{"formula": "gas-phase dissociative ionization e⁻ + MgCl(NHtBu) → Mg(NHtBu) + Cl⁺ + 2 e⁻", "xc": "ωB97M-V//ωB97X-D3(BJ)", "remark": "not checked against measurements", "thermodynamic threshold energy at 0 K [eV]": 17.96}
{"formula": "otherwise H-terminated Si(001)-2×1 with +1.5% in-plane strain", "case": "reaction Cl* + H* → HCl(g) (recombinative desorption) with one atom from each of two neighbouring top atoms that aren't dimerised (SiH-Cl and SiH-H), 2.44 nm² simulation cell", "xc": "transition-state theory on HSE06-D3(BJ)//r2SCAN+rVV10", "remark": "r2SCAN+rVV10 missed its lab check on barriers; a lower path may exist", "log10 of the rate constant in s⁻¹ at 400 °C": -3.2, "log10 of the rate constant in s⁻¹ at 600 °C": 0.5, "log10 of the rate constant in s⁻¹ at 800 °C": 2.8, "log10 of the rate constant in s⁻¹ at 1000 °C": 4.4}
{"formula": "bare Cu(111)", "case": "reaction [C4H9S]* + Hf(NMe2)4 → NMe2* + [C4H9S]Hf(NMe2)3* (Hf(NMe2)4 = tetrakis(dimethylamido)hafnium) at a full inhibitor layer of diethyl sulfide (bound by Et2S → C4H9S* + ½ H2; 2.7 per nm²), less one molecule per cell,, 1.48 nm² cell", "xc": "r2SCAN+rVV10", "remark": "not checked against measurements", "transition-state level, with the zero of energy at the separated reactants [eV]": 0.56, "Ea from the adsorbed state [eV]": 1.60, "reaction energy before product desorption, relative to the separated reactants [eV]": 0.21}
{"formula": "GaN (101̄0) (clean surface, in-plane strain +3.0%)", "case": "neutral Al atom on Ga's site, 1.40 nm² simulation cell", "xc": "r2SCAN+rVV10", "Bader charge of the Al atom (in the top atomic layer) [e]": 2.42, "Bader charge of the Al atom (in the second atomic layer) [e]": 2.50, "Bader charge of the Al atom (in the third atomic layer) [e]": 2.48, "Bader charge of the Al atom (in the fourth atomic layer) [e]": 2.49, "Bader charge of the Al atom (in the sixth atomic layer) [e]": 2.49}
{"formula": "gas-phase reaction Hf(CH3)2Cp2 + Si(OH)2(OSiH3)2 → Hf(OSi(OH)(OSiH3)2)(CH3)2Cp + CpH", "case": "second reactant: a molecular model of a geminal silanol; surface modeled: silica", "xc": "PW6B95-D3(BJ)//ωB97X-D3(BJ)", "remark": "not checked against measurements", "ΔH_rxn at 298 K [kJ mol⁻¹]": -8.9}
{"formula": "cyclo[CCCH(O)CHCH]* → CCHCHCH(C)O* on Ru(101̄1)", "xc": "rev-vdW-DF2", "remark": "this method missed its lab check; the saddle has no imaginary mode on a rigid slab; DFT didn't follow the whole path", "activation energy from the adsorbed reactant [eV]": 0.38}
{"formula": "Al₃Zr", "sg": "No. 139", "case": "tetragonal D0_23, Zr excess of 0.2 at.%", "xc": "RPBE + dilute-defect thermodynamics", "remark": "the same calculation in r2SCAN missed its lab check on diffusion in compounds; a lower path may exist", "Q_eff ∥ c (300 °C, Al antisite-vacancy pair, formation + migration) [eV]": 10.29, "Q2V,eff (∥ c, 300 °C), E_f,2V + Em,2V [eV]": 6.13, "effective activation energy of Al interstitial diffusion along the c axis at 300 °C (formation + migration) [eV]": 3.81, "effective activation energy of Zr interstitial diffusion along the c axis at 300 °C (formation + migration) [eV]": 6.45}
{"formula": "α-AlF3(01-12) at its sixfold site", "case": "ligand transfer F* + SiCl4 → Cl* + SiFCl3, which hands Cl to a top Al atom (originally bonded to 6 F; already with 1 Cl in place of as many F), 1.92 nm² cell", "xc": "r2SCAN+rVV10", "remark": "this method missed its lab check on barriers", "intrinsic activation energy (relative to the adsorbed reactant) [eV]": 1.81, "relative energy of the transition state, with the separated reactants as zero [eV]": 1.17, "barrier for the reverse step, starting from the adsorbed products [eV]": 0.77}
{"formula": "Ni₂Si (100)", "sg": "No. 62", "case": "outer planes as cut: Ni/Ni/Ni/Ni at depths of 0.0/0.6/1.1/1.7 Å, axes: 5.0 × 3.7 × 7.0 Å", "xc": "RPBE//rev-vdW-DF2", "remark": "not checked against measurements", "specific surface energy (at mid-range chemical potentials) [J/m^2]": 2.3}
{"formula": "Ru at the Σ11 (113)[11̄0] STGB of Ir (fcc)", "case": "dopant on Ir site, 2.72 dopant atoms/nm²", "xc": "r2SCAN", "remark": "the solute's site lies off the boundary plane", "nearest-neighbour Ru–Ir spacing (minimum) [angstrom]": 2.66, "ruthenium solute charge by Bader partitioning [e]": 0.38, "Δδn (normal expansion, relative to clean GB) [angstrom]": -0.01}
{"formula": "isolated neutral P–Ta atom pair", "case": "lowest unrestricted SCF solution located", "xc": "scalar-relativistic r2SCAN", "spin-squared expectation value ⟨S²⟩ at 2 Å": 0.86}
{"formula": "gas-phase ion-pair formation e⁻ + PCl2(OtBu) → PCl(OtBu)⁺ + Cl⁻ + e⁻", "xc": "PBE0-D3(BJ)//ωB97X-D3(BJ)", "remark": "not checked against measurements", "thermodynamic threshold energy at 0 K [eV]": 7.09}
{"formula": "amorphous InGaZnO4 of low density (5.24 g/cm³)", "case": "H atom (of a hydroxyl; nearest O at 0.964 and 2.40 Å; its O has In at 2.11 Å (which has 4 O), In at 2.13 Å (5 O)) at an O vacancy holding two H (charge +2; as one H on metal and a hydroxyl; the missing O was bonded to 2 In and 2 Zn; nearest metals In at 2.0 Å, In at 2.2 Å, Zn at 2.2 Å, Zn at 2.3 Å and Ga at 3.4 Å)", "xc": "HSE06 on r2SCAN geometries", "remark": "such values missed their lab check, which had only other elements; a learned potential made the glass", "C_Q (e²qQ/h) of ²H [MHz]": 0.312, "η (EFG)": 0.03}
{"formula": "t-ZrO₂ (112) slab in vacuum (P42/nmc, 8 cation layers)", "case": "indexing cell: 3.6 × 3.6 × 5.2 Å, supercell: 2×1, surfaces: bare", "xc": "r2SCAN+rVV10", "remark": "not checked against measurements; it may have no barrier to the lower form; only metastable", "average bond length of 2-fold coordinated surface O [angstrom]": 2.04, "mean QTAIM charge of surface O with 2 nearest-neighbour cations [e]": -1.26, "average bond length of 3-fold coordinated surface O [angstrom]": 2.12, "mean QTAIM charge of surface O with 3 nearest-neighbour cations [e]": -1.32}
{"formula": "V_O in W(110)/a-Al₂O₃/W(110)", "case": "N = 8.8×10¹³ cm⁻², a-Al₂O₃ site coordinated to 4 Al, 5.8 Å from the electrode's outermost plane at interface 1", "xc": "HSE06", "remark": "one site in one model; another charge is nearly as low; unstable Bader basins", "defect-induced gain in Bader electrons of the electrode": -0.22}
{"formula": "α-Al₂O₃", "sg": "No. 167", "case": "N–vacancy defect pair (NO–VO), charge 0, spin 1/2, about C1 symmetry, nucleus: O with 4 Al at 1.85 to 1.98 Å, 1.85 Å from the atom with the most spin", "xc": "r2SCAN on HSE06 geometries", "remark": "in a test radical the isotropic part was over 25% off the all-electron value", "isotropic ¹⁷O HFCC [MHz]": -16.2, "¹⁷O anisotropic HFCC A_aniso (A∥ = A_iso + 2A_aniso) [MHz]": -3.46}